compound  symmetry  theory  result
Ba<sub>2</sub>PdSi<sub>3</sub>  Fmmm, No. 69  r2SCAN meta-GGA  interband contribution to ε<sub>2</sub> at 0.5 eV 36; interband contribution to ε<sub>2</sub> at 0.75 eV 28; interband contribution to ε<sub>2</sub> at 1 eV 21; interband contribution to ε<sub>2</sub> at 1.25 eV 16; interband contribution to ε<sub>2</sub> at 1.5 eV 11; interband contribution to ε<sub>2</sub> at 2 eV 6.4
HfZrAuN  Cmcm  r2SCAN meta-GGA  interband contribution to ε<sub>2</sub> at 3 eV 11; interband contribution to ε<sub>2</sub> at 5 eV 8.8
MgZnAl<sub>3</sub>  P2<sub>1</sub>/m, No. 11  r2SCAN meta-GGA  interband contribution to ε<sub>2</sub> at 0.5 eV 181; interband contribution to ε<sub>2</sub> at 0.75 eV 119; interband contribution to ε<sub>2</sub> at 1 eV 82; interband contribution to ε<sub>2</sub> at 1.25 eV 65; interband contribution to ε<sub>2</sub> at 1.5 eV 52; interband contribution to ε<sub>2</sub> at 2 eV 29
La<sub>3</sub>Ir<sub>2</sub>Cu<sub>4</sub>  C2/m, No. 12  r2SCAN meta-GGA  interband contribution to ε<sub>2</sub> at 0.5 eV 69; interband contribution to ε<sub>2</sub> at 0.75 eV 42; interband contribution to ε<sub>2</sub> at 1 eV 28; interband contribution to ε<sub>2</sub> at 1.25 eV 20; interband contribution to ε<sub>2</sub> at 1.5 eV 20; interband contribution to ε<sub>2</sub> at 2 eV 24
AuHfN  I4/mmm  r2SCAN meta-GGA  interband contribution to ε<sub>2</sub> at 0.5 eV 2.4; interband contribution to ε<sub>2</sub> at 0.75 eV 1.2; interband contribution to ε<sub>2</sub> at 1 eV 16; interband contribution to ε<sub>2</sub> at 1.25 eV 22; interband contribution to ε<sub>2</sub> at 1.5 eV 15; interband contribution to ε<sub>2</sub> at 2 eV 5.9
LaPdZn2  Cmcm  r2SCAN meta-GGA  interband contribution to ε<sub>2</sub> at 0.5 eV 64; interband contribution to ε<sub>2</sub> at 0.75 eV 43; interband contribution to ε<sub>2</sub> at 1 eV 28; interband contribution to ε<sub>2</sub> at 1.25 eV 26; interband contribution to ε<sub>2</sub> at 1.5 eV 22; interband contribution to ε<sub>2</sub> at 2 eV 23
eta-Ti3N2  R-3m  r2SCAN meta-GGA  interband contribution to ε<sub>2</sub> at 0.5 eV 71; interband contribution to ε<sub>2</sub> at 0.75 eV 45; interband contribution to ε<sub>2</sub> at 1 eV 37; interband contribution to ε<sub>2</sub> at 1.25 eV 34; interband contribution to ε<sub>2</sub> at 1.5 eV 30; interband contribution to ε<sub>2</sub> at 2 eV 22
Pd<sub>14</sub>SnSb  P4/mmm, No. 123  r2SCAN meta-GGA  interband contribution to ε<sub>2</sub> at 3 eV 11; interband contribution to ε<sub>2</sub> at 5 eV 5.4